formula; symmetry; system; theory; substitution energy E_sub [eV]
ordered GeS0.25Te0.75; Cm; Sb-on-Te substitution (site 1 of 4), 1 out of 12; MACE-MPA-0 (machine-learned potential); 0.73
V5Sb4; I4/m; Mo-on-vanadium substitution (12-fold site), 1 out of 15; GGA-PBEsol; 0.01